DFT results

Task: estimate the r2SCAN+rVV10 result for the etch step *Zn + *OH + HF(g) → *Zn-F + H2O(g) (HF turning OH into H2O, with its F going to Zn) on amorphous InGaZnO4 with a surface OH concentration of 6.9 × 10¹⁴ cm⁻² (1.16 nm² cell) (remark: one patch of a glass that a learned potential made; the surface is metastable, as it has a lower form).
Answer: equilibrium length of the newly formed Zn-F bond in the optimized product structure 1.94 Å